Simulation summary

With PET-OMat-S (machine-learned potential), we obtain for neutral Mo on the Nb site in cubic Mo$_5$Nb$_3$ [Im$\bar{3}$m, cubic] (niobium-rich, 32 atoms/cell) an energy of formation of 0.2 eV.
With r2SCAN+rVV10, we obtain for a neutral S vacancy (site 2 of 4) in triclinic K$_2$B$_2$S$_7$ [P$\bar{1}$, triclinic] (44-atom supercell, referenced to the pure elements) an energy of formation of 1.1 eV.
Calculations on a neutral Ir vacancy in cubic AlIrV$_6$ [Pm$\bar{3}$, cubic] (32-atom supercell, referenced to the pure elements) with DFT-PBEsol yield an energy of formation of 5.5 eV.
Calculations on a neutral P-on-Al antisite in InGaAlP3 [Cc] (36-atom cell, from the pure elements) with DFT-r2SCAN yield an energy of formation of 3.5 eV.
With DFT-PBEsol, we obtain for neutral interstitial Lu in tetragonal LuFr$_3$F$_6$ [I4/m, tetragonal] (30-atom supercell, referenced to the pure elements) an energy of formation of 3.7 eV.
Calculations on a neutral Zn vacancy in tetragonal Zn$_2$Cu$_2$Ca [I4/mmm, tetragonal] (25-atom supercell, referenced to the pure elements) with PET-OMAD-S (machine-learned potential) yield an energy of formation of 1.0 eV.
Calculations on a neutral In vacancy in cubic InPtZr$_6$ [Pm$\bar{3}$, cubic] (32-atom supercell, referenced to the pure elements) with DFT-r2SCAN yield an energy of formation of 4.0 eV.
With DFT-r2SCAN, we obtain for a neutral Zn-on-Te antisite (site 1 of 3) in MgZn5S3Te3 [P3m1] (36-atom cell, from the pure elements) an energy of formation of 3.6 eV.